Computed values

| Formula | Symmetry | System | Method | Remark | Result |
|---|---|---|---|---|---|
| TiFeRuSi | F-43m | (100) surface, no spin | r2SCAN | - | surface energy per unit area 3.21 J m⁻² |
| SnS–SnSe mixed crystal with 10% SnSe and Li impurities at a density of 10^17 cm⁻³ (growth conditions: 400 °C, anion share 1) | - | - | r2SCAN | an upper limit | compensating charge density (log10 of the value in cm⁻³) 12 |